Q: What does DFT-r2SCAN give for W on Si's site in 3C-SiC (F-43m) (net spin 1 μB at charge +1 and 2 μB at charge 0) (remark: such values missed their lab check)?
A: The Franck–Condon relaxation energy in charge state +1 after a vertical transition from charge state 0 is 0.29 eV, the SHR in charge state +1, from the geometry of charge state 0 is 3.4, the effective vibrational quantum ħΩ at charge +1 along the generalized coordinate Q between charge states +1 and 0 is 76 meV, the Franck–Condon relaxation energy in charge state 0 after a vertical transition from charge state +1 is 0.27 eV, the SHR in charge state 0, from the geometry of charge state +1 is 3.3 and the effective vibrational quantum ħΩ at charge 0 along the generalized coordinate Q between charge states +1 and 0 is 74 meV.